## Pd2Cu7AlSn2 intermetallic [Imm2]
BEEF-vdW results
remark: doubtful: it includes the strain energy of another functional's geometry
energy of mixing ΔE_mix (reference states: Pd2Cu7Sn3 and Pd2Cu7Al3, both in space group Imm2): 3.828 meV per atom